First-principles data

Calculations on W on the Hf site next to N on the O site in hafnium zirconium oxide HfZrO₄ [Pc, No. 7] (polar orthorhombic phase, Hf and Zr in alternate (001) planes, charge -1, spin 1, on the O site with 2 Hf and 2 Zr at a mean 2.19 Å, about C1 symmetry, nucleus: Hf with 7 O at 2.05 to 2.27 Å, 3.53 Å from the atom with the most spin) with r2SCAN on HSE06 geometries yield a N↑ − N↓ in the atom's Voronoi cell of 0.004 electrons. Calculations on S on P's site next to a vacancy of Ga in zinc-blende GaP [F-43m] (charge -1, spin 1/2, about Cs symmetry, nucleus: P with 4 Ga at 2.36 to 2.38 Å, 3.95 Å from the atom with the most spin, mean of 2 alike) with r2SCAN on HSE06 geometries yield a N↑ − N↓ in the atom's Voronoi cell of 0.024 electrons. With HSE06, we obtain for Sr on Hf's site next to Y on Hf's site in HfO2 [Pca21] (charge 0, spin 1/2, about C1 symmetry, nucleus: Hf with 7 O at 2.06 to 2.20 Å, 2.12 Å from the atom with the most spin) (remark: a lower, rearranged state exists; the electron may be partly the host's own) a N↑ − N↓ in the atom's Voronoi cell of -0.018 electrons, an atomic s spin population ρ_s (PAW sphere) of -0.001 electrons, a p-projected spin magnetization within the atom's PAW sphere of -0.001 electrons and a d-orbital spin population in the atom's PAW sphere of -0.019 electrons. With PBEsol on HSE06 geometries, we obtain for In on Si's site next to interstitial Co in diamond cubic Si [Fd-3m] (charge 0, spin 1, about C3v symmetry, nucleus: Si with 3 Si at 2.33 to 2.34 Å, 1 In at 2.59 Å and 1 Co at 2.80 Å, 2.8 Å from the atom with the most spin, mean of 3 alike) a N↑ − N↓ in the atom's Voronoi cell of 0.055 electrons. With PBEsol on HSE06 geometries, we obtain for Si on the Al site next to Si on the Al site in α-Al₂O₃ (charge -1, spin 1/2, about C3 symmetry, nucleus: Si with 3 O at 1.63 Å and 1 Si at 2.15 Å, part of the defect, 2.15 Å from the atom with the most spin) (remark: this charge is never the stable one) a N↑ − N↓ in the atom's Voronoi cell of 0.007 electrons. With DD-PBE0 on HSE06 geometries, we obtain for Nb on the Si site in beta-Si₃N₄ [P6₃/m, No. 176] (charge -1, spin 1, about Cs symmetry, nucleus: Nb with 5 N at 1.96 to 2.60 Å, part of the defect and with the most spin) a N↑ − N↓ in the atom's Voronoi cell of 1.380 electrons. Calculations on interstitial H next to F on the O site in cubic Y₂O₃ (charge -1, spin 1/2, about C1 symmetry, nucleus: Y with 6 O at 2.25 to 2.37 Å, 3.74 Å from the atom with the most spin) with HSE06 yield a N↑ − N↓ in the atom's Voronoi cell of 0.129 electrons, an atomic s spin population ρ_s (PAW sphere) of 0.005 electrons, a p-projected spin magnetization within the atom's PAW sphere of 0.020 electrons, a d-orbital spin population in the atom's PAW sphere of 0.060 electrons and a N_f↑ − N_f↓ in the atom's PAW sphere of 0.004 electrons. Calculations on vanadium on the Si site next to a Si-on-C antisite defect in 4H-SiC (4H polytype, charge -1, spin 1, on the quasi-cubic site of C and the quasi-cubic site of Si, about C3v symmetry, nucleus: Si with 4 C at 1.89 to 1.91 Å, 4.33 Å from the atom with the most spin) with HSE06 yield a N↑ − N↓ in the atom's Voronoi cell of 0.003 electrons, a p-projected spin magnetization within the atom's PAW sphere of -0.002 electrons and a d-orbital spin population in the atom's PAW sphere of 0.002 electrons. With r2SCAN on HSE06 geometries, we obtain for an In-on-P antisite defect in zinc-blende InP [F4̄3m, No. 216] (charge -1, spin 1/2, about Cs symmetry, nucleus: P with 4 In at 2.54 to 2.61 Å, 4.14 Å from the atom with the most spin, mean of 2 alike) a N↑ − N↓ in the atom's Voronoi cell of 0.047 electrons. With HSE06, we obtain for Mg on Ge's site in diamond-cubic Ge [Fd-3m] (at the measured lattice, charge -1, spin 1/2, about Cs symmetry, nucleus: Ge with 4 Ge at 2.44 to 2.46 Å, 6.32 Å from the atom with the most spin, mean of 2 alike) (remark: not fully relaxed; probably depends on the cell's size; sensitive to the k-mesh) a N↑ − N↓ in the atom's Voronoi cell of 0.022 electrons, an atomic s spin population ρ_s (PAW sphere) of 0.001 electrons, a p-projected spin magnetization within the atom's PAW sphere of 0.014 electrons and a d-orbital spin population in the atom's PAW sphere of 0.001 electrons. Calculations on Au on the Zr site in monoclinic ZrO₂ (charge -2, spin 1/2, about C1 symmetry, nucleus: Au with 4 O at 2.06 to 2.22 Å, part of the defect and with the most spin) with HSE06 yield a N↑ − N↓ in the atom's Voronoi cell of 0.547 electrons, an atomic s spin population ρ_s (PAW sphere) of -0.015 electrons, a p-projected spin magnetization within the atom's PAW sphere of -0.004 electrons and a d-orbital spin population in the atom's PAW sphere of 0.564 electrons. With DD-PBE0 on HSE06 geometries, we obtain for Zr on the Si site next to S on the O site in alpha-quartz SiO₂ [P3₂21, No. 154] (charge +3, spin 1/2, about C1 symmetry, nucleus: S with 1 O at 1.58 Å and 1 Si at 2.34 Å, part of the defect and with the most spin) a N↑ − N↓ in the atom's Voronoi cell of 0.749 electrons.